We ran r2SCAN+rVV10 on a surface O atom (bonded to 3 Hf, and to Hf of the adsorbate; 1.3 Å below the adsorbate-free surface's top heavy atom) beside intact adsorbed HfF4 on OH-terminated m-HfO₂(-111) (terminal OH: 2.3 nm⁻², bridging OH: 2.3 nm⁻²) (adsorbate coverage of 0.76 per nm²) and found that its minimum O–Hf bond length is 2.20 angstrom, its largest bond length d(O–Hf) is 2.28 angstrom and its interatomic distance of the O-Hf bond (substrate to adsorbate) is 2.18 angstrom.